Computed values

At the r²SCAN level, a tetragonal Mn3Ge(112) slab (Mn3Ge termination above Mn3Ge) shows a direction-averaged surface stress (tensile positive) of -0.8 N/m.
According to r²SCAN, the (112) surface of NaReO4 [I41/a] (ending in O over O, O and O, from the bulk band edges) has an E_vac − E_VBM of 8.4 eV.
At the r²SCAN level, the H_{i}–La_{Hf} pair in baddeleyite-type HfO2 shows a pair binding energy (La_{Hf}× + H_{i}• ⇌ (La_{Hf}-H_{i})•, positive = bound) of 0.20 eV, a pair binding energy (La_{Hf}′ + H_{i}• ⇌ (La_{Hf}-H_{i})×, positive = bound) of 0.41 eV and a pair binding energy (La_{Hf}′ + H_{i}′ ⇌ (La_{Hf}-H_{i})′′, positive = bound) of 0.21 eV.
At the r²SCAN level, the N_{O}–Mg_{Sc} pair in C-type Sc2O3 shows a pair binding energy (Mg_{Sc}′ + N_{O}•••• ⇌ (Mg_{Sc}-N_{O})•••, positive = bound) of 1.55 eV, a pair binding energy (Mg_{Sc}′ + N_{O}••• ⇌ (Mg_{Sc}-N_{O})••, positive = bound) of 1.74 eV, a pair binding energy (Mg_{Sc}′ + N_{O}•• ⇌ (Mg_{Sc}-N_{O})•, positive = bound) of 0.79 eV, a pair binding energy (Mg_{Sc}′ + N_{O}• ⇌ (Mg_{Sc}-N_{O})×, positive = bound) of 0.46 eV, a pair binding energy (Mg_{Sc}′ + N_{O}× ⇌ (Mg_{Sc}-N_{O})′, positive = bound) of 0.05 eV and a pair binding energy (Mg_{Sc}′ + N_{O}′ ⇌ (Mg_{Sc}-N_{O})′′, positive = bound) of -0.56 eV.
At the HSE level, a N_{i} center in tetragonal Li2CN2 [#139] shows a charge-state transition level (+/0) referenced to the VBM of 2.79 eV, a charge-state transition level (+/0) under the CBM of 2.10 eV, a charge-state transition level (0/-) referenced to the VBM of 3.22 eV, a charge-state transition level (0/-) under the CBM of 1.67 eV, a charge-state transition level (-/2-) referenced to the VBM of 4.29 eV and a charge-state transition level (-/2-) under the CBM of 0.61 eV.
According to r²SCAN, Ga on Ge's site next to Sb on Ge's site in diamond-cubic Ge [Fd-3m] has a lowest energy found relative to the nearest-neighbour configuration for defects 4.01 Å apart in charge state 0 of 0.18 eV, a lowest energy found relative to the nearest-neighbour configuration for defects 4.71 Å apart in charge state 0 of 0.22 eV and a lowest energy found relative to the nearest-neighbour configuration for defects 5.68 Å apart in charge state 0 of 0.25 eV.
At the r²SCAN level, a hexagonal MgMn3Ru3As4(10-11) slab [#187] (Mg termination above Ru and, on the other side, Mn termination above As) shows a surface energy averaged over both terminations of 1.15 J/m^2 and a mean direction-averaged surface stress (tensile positive) of -0.4 N/m.
At the r²SCAN level, an orthorhombic Ag2MgGeS4(120) slab [#31] (AgS termination above Mg, S and S, from the bulk band edges) shows an E_vac − E_VBM of 5.7 eV.
At the r²SCAN+rVV10 level, monoclinic PtSnO4 [#12] shows an area-normalized exfoliation energy of 29.5 meV/Å^2, an E_exf per atom of 85 meV per atom and an ionisation energy I of the free-standing layer of 7.71 eV.
According to r²SCAN, a tetragonal ordered ZnTe0.2Se0.8(1110) slab [#119] (Zn5TeSe4 termination above Zn5TeSe4, from the bulk band edges) has a CBM depth below vacuum of 4.1 eV.
According to CCSD(T) embedded in RPA+, Br_{i} diffusion in GaAs (q=+1) (remark: not checked against measurements) has a ΔE_m for three-dimensional migration of 1.11 eV.
According to r²SCAN+U, a triclinic Na4CoO4(10-1) slab [#2] (Na termination above NaO, from the bulk band edges) has a CBM depth below vacuum of 2.3 eV.